Computed values

At the HISS level, V_O defect in the interface region of SiO$_{2}$ on Si(001) (within non-crystalline SiO$_{2}$, 5.3 Å from interface no. 1) (remark: one site in one model; shallow levels aren't counted) shows a stable charge q for E$_{V}$ ≤ E$_{F}$ ≤ E$_{C}$ of Si of 0.00 e.